formula; symmetry; case; functional; result
cubic In3AlAs4; No. 215; point defect Ag(Al), chemically ordered alloy; r²SCAN+rVV10; "Ag–As nearest-neighbour bond length for charge -1 2.54 angstrom; off-centre displacement of the Ag atom at charge -1 0.01 angstrom; Ag–As nearest-neighbour bond length for charge -2 2.54 angstrom; off-centre displacement of the Ag atom at charge -2 0.02 angstrom"
cubic Ga7AlAs8; No. 216; point defect Ag(Ga), ordered-alloy host, Wyckoff position 24g, coordinated by 4 As atoms (mean bond length 2.46 Å); r2SCAN; "Ag–As nearest-neighbour bond length for charge 0 2.51 angstrom; off-centre displacement of the Ag atom at charge 0 0.01 angstrom; Ag–As nearest-neighbour bond length for charge -1 2.51 angstrom; off-centre displacement of the Ag atom at charge -1 0.02 angstrom; Ag–As nearest-neighbour bond length for charge -2 2.50 angstrom; off-centre displacement of the Ag atom at charge -2 0.04 angstrom"